Simulation summary

| compound | symmetry | system | functional | remark | result | experiment |
|---|---|---|---|---|---|---|
| NiSn | P6/mmm | (10-11) surface plane, thickness t = 11.4 Å | r2SCAN | - | DOS near EF (about ±0.2 eV) 0.603 states/eV per atom | - |
| Au2In3 | P6_3/mmc | (0001) surface plane, thickness t = 19.9 Å | mBEEF | - | vacuum work function 4.0 eV | - |
| ZnGaBi | F-43m | neutral Bi-on-Ga antisite, 24-atom cell, from the pure elements | PBEsol | doubtful | formation energy 0.5 eV | - |
| CaSeO4 | Cmce | - | PBEsol | - | ΔEf -1.7 eV per atom | CaSeO4 (phase not stated): formation enthalpy = -265.25 kcal/mol, or -1.9171 eV/atom (298 K) |
| Y3PtPd2In3 | P-62m | (10-10) surface, 6.6 Å film | HSE06 | - | calculated E_gap 0.0 eV | - |
| BaNbAs | P4/nmm | neutral barium self-interstitial (Ba(i)), calculated in a cell of 48 atoms | rev-vdW-DF2 | - | DOS near EF (about ±0.4 eV) 0.496 states/eV per atom | - |
| ZnTe | F-43m | - | DD-r²SCANH | - | calculated max. energy gap near EF 2.496 eV; calculated HOMO-LUMO gap 2.496 eV | band gap = 2.25 eV (sphalerite, at Γ) |
| In3Al2NP4 | Cm | neutral indium self-interstitial (In(i)), calculated in a cell of 30 atoms | BLYP+D3 | doubtful: the moment doesn't fit the electron count, so bands are partly filled on this k-mesh | net spin magnetic moment per cell 0.667 μ_B; max. atomic spin moment ms 0.140 μ_B | - |
| Hf2Zr3N5 | I4/mmm | (001) surface, 11.3 Å film | vdW-DF2 | doubtful | vacuum work function 2.9 eV | - |
| HfZrS2Te2 | P2/m | - | optB88-vdW | doubtful: it includes the strain energy of another functional's geometry | ΔEf -1.4 eV per atom | - |
| TaFeRhZn | F-43m | niobium substituting for tantalum (Nb(Ta)), 1 of 8 replaced | PBEsol | - | ΔE_sub 0.2 eV | - |
| TbHO2 | P21/m | (010) surface, 3.6 Å film | PBEsol | - | magnetization M 1.5 μ_B/atom | - |
| ZrTe2 | R-3m | 2D sheet, thickness of 4 layers | rVV10 | - | DOS near EF (about ±0.2 eV) 0.302 states/eV per atom | - |
| Y4IrAg3 | P4/mmm | (1 1 0) surface plane, thickness t = 12.4 Å | r²SCAN+rVV10 | doubtful | DOS near EF (about ±0.2 eV) 0.685 states/eV per atom | - |
| Cs2Li2ThSe4 | C2/m | neutral cesium vacancy (V(Cs)), calculated in a cell of 27 atoms | HSE06 | - | calculated max. energy gap near EF 2.848 eV; calculated HOMO-LUMO gap 0.000 eV | - |
| α-FeSi2 | - | titanium substituting for silicon (Ti(Si)), 1 of 16 replaced | rev-vdW-DF2 | doubtful: it includes the strain energy of another functional's geometry | ΔE_sub 0.0 eV | - |
| ZrTi2O6 | C2 | neutral oxygen vacancy (V(O)) (site 2 of 3), calculated in a cell of 36 atoms | PBEsol | - | calculated max. energy gap near EF 2.816 eV; calculated HOMO-LUMO gap 0.980 eV | - |
| Mn2Fe3Pd3Ni2 | P4mm | (1 1 0) surface plane, thickness t = 3.8 Å | HSE06 | not the ground state | calculated E_gap 0.0 eV | - |
| MgHg2Te3 | Imm2 | (010) surface, 13.8 Å film | PBEsol+D3(BJ) | doubtful: it includes the strain energy of another functional's geometry | surface energy γ 0.4 J/m² | - |
| SrIrPdGa2 | P4/nmm | (1 0 0) surface plane, thickness t = 6.5 Å | r2SCAN | - | vacuum work function 3.8 eV | - |
| Ba2H3Br | P-3m1 | - | PBEsol+D3(BJ) | - | calculated max. energy gap near EF 1.915 eV; calculated HOMO-LUMO gap 1.915 eV | - |
| In2Ga4Te5Se | Cm | - | rVV10 | without LO-TO splitting | highest-frequency Γ mode without LO–TO splitting 256 cm-1 | - |
| Ba2ZrFeO6 | I4/mmm | neutral barium vacancy (V(Ba)), calculated in a cell of 30 atoms | r2SCAN | - | average outward displacement of the defect's nearest neighbors 0.039 angstrom; max. displacement of host atoms 0.150 angstrom | - |
| CoCu6Al | R-3m | (11-20) surface plane, thickness t = 10.1 Å | HSE06 | doubtful | vacuum work function 4.6 eV | - |
| LiH3Si2O6 | Fdd2 | - | r²SCAN+D3(BJ) | - | electron effective mass 0.51 mₑ | - |
| HfTi3As2P2 | P3m1 | (11-20) surface plane, thickness t = 7.1 Å | optB88-vdW | - | DOS near EF (about ±0.2 eV) 0.767 states/eV per atom | - |
| CoNiCu2 | R-3m | (11-20) surface plane, thickness t = 4.9 Å | PBEsol | - | DOS near EF (about ±0.2 eV) 1.051 states/eV per atom; DOS spin polarization near EF -61.67 %; max. atomic spin moment ms 1.870 μ_B | - |
| FeCo4Ni7 | P-1 | (0 0 1) surface plane, thickness t = 6.0 Å | HSE03 | doubtful: it includes the strain energy of another functional's geometry | surface energy γ 1.7 J/m² | - |
| ZrNb3C4 | R-3m | B substituting for C (next to 3 Nb and 3 Zr), 1 in 16 | BEEF-vdW | - | DOS near EF (about ±0.4 eV) 0.349 states/eV per atom | - |
| Ge2N2O | Cmc2_1 | rhenium substituting for germanium (Re(Ge)), x_Re = 25% | HSE06 | - | calculated max. energy gap near EF 1.586 eV; calculated HOMO-LUMO gap 1.586 eV; net spin magnetic moment per cell 1 μ_B | - |
| A15 Nb3Sn | Pm-3n | - | r²SCAN+SOC | - | DOS near EF (about ±0.4 eV) 1.095 states/eV per atom | - |
| MnCo5Ga2 | I4/mmm | (100) surface, 10.0 Å film | HSE06 | doubtful: it includes the strain energy of another functional's geometry | surface energy γ 1.5 J/m² | - |